Simulation summary

Within r2SCAN+rVV10 with HSE06 band edges, an oxygen vacancy defect in CaBr$_2$·6H$_2$O in P321, trigonal (defect at 3f (0.8, 0, 0.5), synthesis conditions under which it forms most readily) (remark: further charges may be stable) is found to have a defect formation energy with E$_F$ halfway between the VBM and CBM of 1.76 eV.
A defect pair of an aluminum-for-gallium substitution and a magnesium-for-gallium substitution in beta-Ga$_2$O$_3$ was studied in HSE (remark: shallow levels aren't counted), where its q$_{max}$ (most positive stable charge) equals 1 e and its minimum stable charge equals -1 e.
Within r²SCAN, a dilute As solute in ZrRhSn in P-62c (remark: it replaces Sn) is found to have a solution energy E$_{sol}$ at solute saturation of 0.98 eV and a volume change ΔV of -6.1 Å³ per solute atom.
The (102) surface of beta-V2O5 in P21/m (ending in O over V, O, O, O, 2 O, 2 V, 2 O, V and O, from the bulk band edges) was studied in HSE, where its IP equals 9.51 eV.